Calculated properties

We ran LAK on r²SCAN geometries on an O atom (bonded to 1 Ga and 2 Zn; 3.42 Å from the defect) at interstitial H (charge +1; as a hydroxyl; nearest metals In at 2.6 Å, Zn at 2.7 Å, In at 2.8 Å, Ga at 3.0 Å and In at 3.1 Å) in amorphous InGaZnO4 of low density (5.53 g/cm³) (remark: such values missed their lab check; a learned potential made the glass) and found that its ¹⁷O quadrupolar coupling constant C_Q is 3.51 MHz.